Simulation summary

[hybrid DFT (HSE06)] Au₄TiMg(101) surface (space group #123), 12.7 Å slab: calculated band gap = 0.0 eV
[optB88-vdW] Ta4BiS7 (space group R-3m), far pair: DOS within ~0.4 eV of EF = 0.511 states/eV per atom